Calculated properties

## Bi8 Te3 (10-11) surface in R-3m, top layer Te, then Bi, Bi and Bi
r²SCAN+rVV10 results
tensile surface stress averaged over directions: 1.0 N/m

## Rb2UO2Cl4·2H2O (0 1 0) surface in P-1, top layer Cl, then H
DFT (r2SCAN) results
tensile surface stress averaged over directions: 0.2 N/m

## Mo2 N1 (0001) surface in P6_3/mmc, top layer half a layer of N, then Mo
DFT (r2SCAN) results
tensile surface stress averaged over directions: -1.2 N/m

## Cu1 Mn1 O4 V1 (1 1 1) surface in Cmcm, top layer half a layer of Mn, then O
r²SCAN+U results
tensile surface stress averaged over directions: -0.7 N/m

## Mo2GaC MAX phase (10-10) surface in P6_3/mmc, top layer Ga (out of Mo2Ga), then 2 Mo (out of Mo2Ga) and 2 C
DFT (r2SCAN) results
tensile surface stress averaged over directions: 2.7 N/m

## Ge4 La3 Ni2 (1 0 0) surface in C2/m, top layer half a layer of La, then Ge and Ni
DFT (r2SCAN) results
tensile surface stress averaged over directions: 0.7 N/m

## N5 Sc1 Ti4 (0 1 0) surface in Immm, top layer N5 Sc1 Ti4, then N5 Sc1 Ti4
DFT (r2SCAN) results
tensile surface stress averaged over directions: 4.2 N/m

## Nd3Pt7Sb4 in C2/m, (010) surface, ending in Nd3Pt7Sb4 over Nd3Pt7Sb4
DFT (r2SCAN) results
tensile surface stress averaged over directions: 1.1 N/m

## Ag1 Mg1 Sn2 Te4 (1 0 0) surface in P2/m, top layer half a layer of AgMg, then 2 Te
r²SCAN+rVV10 results
tensile surface stress averaged over directions: -0.7 N/m

## Bi2 Ca1 O4 (2 0 -1) surface in C2/m, top layer BiO, then O
DFT (r2SCAN) results
tensile surface stress averaged over directions: -0.8 N/m

## Al1 I4 Na1 (0 1 1) surface in Pnma, top layer I, then I and I
r²SCAN+rVV10 results
tensile surface stress averaged over directions: 0.0 N/m

## In2 Se1 (0 1 0) surface in Pnnm, top layer half a layer of In, then Se, In, In, Se, In, In, Se, In, In, Se and 2 In
r²SCAN+rVV10 results
tensile surface stress averaged over directions: 0.7 N/m

## Au2 Ga1 Y1 (10-10) surface in P6_3/mmc, top layer half a layer of Ga, then YAu2
DFT (r2SCAN) results
tensile surface stress averaged over directions: 0.8 N/m

## CoNi4 in R-3m, (10-11) surface, ending in half a plane of Co over Ni
DFT (r2SCAN) results
tensile surface stress averaged over directions: 1.9 N/m

## Sc6MnSb2 in P-62m, (10-10) surface, ending in Sc over Sb
DFT (r2SCAN) results
tensile surface stress averaged over directions: 0.3 N/m

## ScMn2Ga5 in I4/mmm, (101) surface, ending in half a plane of Ga over Ga and Mn
DFT (r2SCAN) results
tensile surface stress averaged over directions: 1.2 N/m

## Cs3 F6 N3 O9 Sb2 (1 0 0) surface in C2/c, top layer O, then O and CsNF
DFT (r2SCAN) results
tensile surface stress averaged over directions: 0.0 N/m

## Co3 Ga1 Ge2 (10-10) surface in P6/mmm, top layer half a layer of CoGa, then Ge
DFT (r2SCAN) results
tensile surface stress averaged over directions: 0.8 N/m

## Ag1 Ba1 O3 Y1 (1 0 0) surface in P2_1/m, top layer Ba, then O
DFT (r2SCAN) results
tensile surface stress averaged over directions: 0.1 N/m

## O4 Rh1 Sb1 (1 1 0) surface in I4_1md, top layer 2 O, then RhSb
DFT (r2SCAN) results
tensile surface stress averaged over directions: 1.7 N/m

## CeMn2Si2 in I4/mmm, (103) surface, ending in Mn over Si
DFT (r2SCAN) results
tensile surface stress averaged over directions: 0.4 N/m

## NbAs in P-6m2, (0001) surface, ending in half a plane of As over Nb
DFT (r2SCAN) results
tensile surface stress averaged over directions: 3.0 N/m

## B2 SnTe (1 1 1) surface, top layer half a layer of Sn, then Te
r²SCAN+rVV10 results
tensile surface stress averaged over directions: 0.7 N/m

## Ba2 Ga10 Pd1 (1 0 1) surface in I4/mmm, top layer Ga, then Ga, Ga, Ga and Ba
DFT (r2SCAN) results
tensile surface stress averaged over directions: 1.5 N/m